With HSE, we obtain for the (101) face of rubidium cobalt selenide RbCo2Se2 (space group I4/mmm) (film thickness 7.4 Å) a largest spin moment on one atom of 2.266 μB.

With HSE, we obtain for a neutral Si vacancy (8-fold site) in C49 TiSi2 (space group Cmcm) (30-atom cell) a density of states within about 0.4 eV of the Fermi level of 0.251 states/eV per atom.

With optB86b-vdW, we obtain for Cs2Sr2PAs (space group P4mm) (remark: doubtful: it includes the strain energy of another functional's geometry) an energy of formation of -0.85 eV per atom.

Calculations on Cl3 I1 Pd1 Rb2 (110) (space group Amm2) (film thickness 10.3 Å) with WC yield a calculated band gap of 1.16 eV.

Calculations on the (010) face of calcium tin selenide CaSn4Se6 (space group Cmm2) (film thickness 8.8 Å) with HSE (remark: doubtful) yield a density of states within about 0.2 eV of the Fermi level of 0.330 states/eV per atom.

Calculations on TiTa4 (space group R-3m) with rev-vdW-DF2 yield a density of states within about 0.4 eV of the Fermi level of 1.504 states/eV per atom.

Calculations on ordered In0.25Ga0.75P0.5As0.5 (space group R3m) with BLYP yield a calculated widest gap near the Fermi level of 0.220 eV and a calculated gap between filled and empty levels of 0.220 eV.

Calculations on a neutral Se vacancy (site 1 of 2) in a sheet of Re1 Se1 Te1 (36-atom supercell, referenced to the pure elements) with PET-OMat-S (machine-learned potential) yield a defect formation energy of 2.71 eV.